Calculated properties

[r2SCAN] IrTbSi3 in I4mm: ΔE_f = -0.84 eV/atom
[LDA] Cs2Pd4In3 in P-3m1: total magnetic moment per atom = 0.00 Bohr magnetons per atom
[r2SCAN] Pt2ScBa(001) surface in P21/m: specific surface energy = 0.66 J/m²
[r2SCAN+rVV10] RuSr2Si in P4/nmm: ΔE_f = -0.45 eV/atom
[PET-MAD, on a structure that it relaxed and DFT didn't] SmNi4Sb in Cmmm, (010) surface: adsorption energy of atomic carbon with the structure optimized and evaluated by a machine-learning potential = 1.86 eV, adsorption energy of atomic oxygen with the structure optimized and evaluated by a machine-learning potential = -0.45 eV, E_ads(C) − E_ads(O) (MLIP relaxation and energies) = 2.31 eV
[r2SCAN+rVV10] O3-type CoNaO2(10-14) surface, no spin: specific surface energy = 1.34 J/m²
[PBE] LiB(10-10) surface in P63/mmc: specific surface energy = 0.62 J/m²
[r2SCAN+rVV10] MgI2 in P-3m1: density = 3.77 g/cm3, decomposition energy ΔE_d (compound minus competing phases) = 305 meV/atom, atomization energy per atom = 2.47 eV/atom [expt.: MgI2 (hexagonal, P-3m1): density = 4.43 g/cm³]